Computed values

- Ba3ZrHf2O9 (P4/mmm), +1% (001) biaxial strain, out-of-plane dimension fixed: PBE (remark: doubtful) hole mass (harmonic mean over directions) 1.206 m_e
- Pb4SSe3 (Pm), at 6 gigapascals: rev-vdW-DF2 hole mass (harmonic mean over directions) 0.150 m_e